First-principles data

Compound & Symmetry & Functional & Result \\
\hline
La-Sc-Ga compound LaSc$_3$Ga$_4$ & Pmma & r2SCAN & Ga 4s orbital occupancy per atom 1.2; occupied Ga 4s band centre relative to E$_F$ -6.38 eV; Ga 4p orbital occupancy per atom 2.3; occupied Ga 4p band centre relative to E$_F$ -2.38 eV \\
AgGa(SeO$_4$)$_2$ & P$\bar{3}$ & r2SCAN & Ag 4d orbital occupancy per atom 10; mean energy of the filled silver 4d states measured from the valence band edge -0.64 eV; Ga 4s orbital occupancy per atom 0.5; mean energy of the filled gallium 4s states measured from the valence band edge -7.91 eV; Ga 4p orbital occupancy per atom 0.8; mean energy of the filled gallium 4p states measured from the valence band edge -5.96 eV \\
Pr$_3$ReO$_7$ (praseodymium rhenium oxide) & Cmcm & r2SCAN & highest spin magnetic moment μ$_{spin}$ in any atom-centred sphere with 4f moments left out 0.84 Bohr magnetons; mean spin-splitting energy over the uppermost 1 eV of the occupied bands 0.006 eV; avg. spin splitting (CBM to CBM + 1 eV) 0.004 eV; relative energy of the lowest-lying non-altermagnetic spin structure (lowest altermagnet taken as zero) -0.2 meV per magnetic atom \\
Sr$_2$ZnSbO$_6$ & I4/m & r2SCAN & interband imaginary permittivity ε″ at 3 eV 0.04; interband imaginary permittivity ε″ at 5 eV 0.97 \\
Sr-Y-Ga compound SrYGa$_3$ & Cmcm & r2SCAN & average QTAIM charge of Sr 1.35 e; average QTAIM charge of Y 1.60 e; average QTAIM charge of Ga -0.99 e \\
Mg-Rh-Ag-In compound Mg$_3$Rh$_2$AgIn$_3$ & P$\bar{6}$2m & r2SCAN & V/N 18.1 Å3/atom \\
Tl$_2$MoBr$_4$Cl$_2$ & C2/m & HSE06 & size of the largest magnetic moment inside any molybdenum atomic sphere 1.38 Bohr magnetons \\
Hf-Ni-Rh compound HfNiRh$_2$ & P4/mmm & r2SCAN & absorption cross section per particle volume (C$_{abs}$/V) for a small sphere immersed in water, 400 to 700 nm 8.7 μm²/μm³; absorption cross section per particle volume (C$_{abs}$/V) for a small sphere immersed in water, 700 to 1350 nm 5.4 μm²/μm³ \\
Sc-Zr-Al compound ScZr$_2$Al$_6$ & P6/mmm & r2SCAN & unscreened intraband plasma energy 4.35 eV; minimum unscreened plasma energy over polarizations 2.70 eV; first (lowest) plasmon energy 16.18 eV; solar absorptance of an opaque sample 46 %; T$_{vis}$ of a 10 nm film 27 %; hyperbolic bandwidth 0.00 eV \\
Y2C & P-3m1 & r2SCAN+rVV10 & plasma frequency ω$_p$ 1.47 eV; Fermi velocity v$_F$ (rms) 1.78 ×10⁵ m/s; ρλ 44.1 ×10⁻¹⁶ Ω m²; ħω_p,min 1.22 eV; maximum plasma frequency 1.58 eV; ρ$_{0λ}$ along the best axis 38.2 ×10⁻¹⁶ Ω m² \\
Cu-Au-Zn compound Cu$_4$Au$_{11}$Zn$_9$ & Cmmm & r2SCAN & average QTAIM charge of Cu 0.24 e; average QTAIM charge of Au -0.56 e; average QTAIM charge of Zn 0.58 e \\
Nb-Co-Cu compound NbCo$_4$Cu & F$\bar{4}$3m & r2SCAN & total magnetic moment per atom 0.94 μB per atom \\